Calculated properties

- HfSe8TaZr2 (P2/m), neutral selenium vacancy (VSe) (site 2 of 4), 24-atom supercell, elemental reference states: optB88-vdW (remark: doubtful: it includes the strain energy of another functional's geometry) defect formation enthalpy ΔH_f 3.81 eV
- BaCaGe (Pnma): PET-OMAD-S (machine-learned potential) volume per atom 32.0 Å³ per atom
- PbSb2O6 (P-31m): DFT (r2SCAN) arithmetic mean of the Voigt and Reuss shear moduli 48.51 GPa, Hill Young's modulus E_H 126.5 GPa, single-crystal elastic constant C11 242.1 GPa, single-crystal elastic constant C12 118.6 GPa, single-crystal elastic constant C13 62.18 GPa, single-crystal elastic constant C33 108.0 GPa
- CsF6NaPb (P312): GW (G₀W₀@r2SCAN) computed maximum gap around the Fermi energy 7.867 eV, computed HOMO-LUMO gap 7.867 eV
- BiTeS (C2/m), (010) surface, 8.5 Å film: DFT (PBEsol) computed energy gap 0.00 eV
- GaNZr2 (P6_3/mmc), substitutional hafnium impurity at the zirconium site (HfZr), on 1 of 16 sublattice sites: hybrid DFT (HSE06) density of electronic states g(E) within roughly 0.4 eV on either side of the Fermi level 0.293 states/eV per atom
- Nb9Ta(101) (P4/mmm), 12.8 Å thin film: r2SCAN+D3(BJ) workfunction 3.62 eV
- NNbTaZr (P4mm): DFT (r2SCAN) density of electronic states g(E) within roughly 0.4 eV on either side of the Fermi level 0.662 states/eV per atom